{"formula": "lithium iron(II) chloride", "sg": "Cmmm, orthorhombic", "xc": "DFT-r2SCAN", "largest atomic moment [μB]": 3.53, "magnetisation [T]": 0.00, "lead of parallel spins over the best other order [meV per magnetic atom]": -78}
{"formula": "Fe₅Si₂P", "sg": "Cmcm, orthorhombic", "xc": "DFT-r2SCAN", "largest atomic moment [μB]": 2.27, "magnetisation [T]": 0.00, "size of the spin polarisation at Fermi level [%]": 0.0, "lead of parallel spins over the best other order [meV per magnetic atom]": -6}
{"formula": "Ti₂TaCo₆Ge₃", "sg": "I4/mmm, tetragonal", "xc": "DFT-r2SCAN", "largest atomic moment [μB]": 1.28, "magnetisation [T]": 0.54, "size of the spin polarisation at Fermi level [%]": 100, "lead of parallel spins over the best other order [meV per magnetic atom]": 42}
{"formula": "NaAlVO₄", "sg": "Cmc2₁, orthorhombic", "xc": "DFT-PBEsol", "largest atomic moment [μB]": 0.50, "magnetisation [T]": 0.00, "lead of parallel spins over the best other order [meV per magnetic atom]": -85}
{"formula": "CaCo₄O₅", "sg": "I-4, tetragonal", "xc": "r2SCAN+U", "largest atomic moment [μB]": 2.44, "magnetisation [T]": 0.00, "lead of parallel spins over the best other order [meV per magnetic atom]": -66}
{"formula": "UPdGa", "sg": "P-62m, hexagonal", "xc": "DFT-PBE", "largest atomic moment [μB]": 1.99, "magnetisation [T]": 0.45, "size of the spin polarisation at Fermi level [%]": 72, "lead of parallel spins over the best other order [meV per magnetic atom]": 5}
{"formula": "Sr₂MnOsO₆", "sg": "I4/m, tetragonal", "xc": "r2SCAN+rVV10", "largest atomic moment [μB]": 3.11, "magnetisation [T]": 0.00, "size of the spin polarisation at Fermi level [%]": 0.0, "lead of parallel spins over the best other order [meV per magnetic atom]": -162}
{"formula": "Ti2Fe2GeAs", "sg": "Pmc21", "xc": "DFT-r2SCAN", "largest atomic moment [μB]": 2.48, "magnetisation [T]": 0.00, "size of the spin polarisation at Fermi level [%]": 0.0, "lead of parallel spins over the best other order [meV per magnetic atom]": -15}
{"formula": "KFeO3", "sg": "Fd-3m", "xc": "DFT-PBE", "largest atomic moment [μB]": 2.07, "magnetisation [T]": 0.56, "size of the spin polarisation at Fermi level [%]": 100, "lead of parallel spins over the best other order [meV per magnetic atom]": 14}
{"formula": "iron dioxide", "sg": "Pca2₁, orthorhombic", "xc": "r2SCAN+U", "largest atomic moment [μB]": 3.47, "magnetisation [T]": 0.00, "size of the spin polarisation at Fermi level [%]": 0.0, "lead of parallel spins over the best other order [meV per magnetic atom]": -9}
{"formula": "Cs₃CuO₃", "sg": "R3, rhombohedral", "xc": "DFT-PBE", "largest atomic moment [μB]": 0.70, "magnetisation [T]": 0.11, "lead of parallel spins over the best other order [meV per magnetic atom]": 0.0}
{"formula": "WMnP", "sg": "Pnma, orthorhombic", "xc": "DFT-r2SCAN", "largest atomic moment [μB]": 2.10, "magnetisation [T]": 0.00, "size of the spin polarisation at Fermi level [%]": 0.0, "lead of parallel spins over the best other order [meV per magnetic atom]": -74}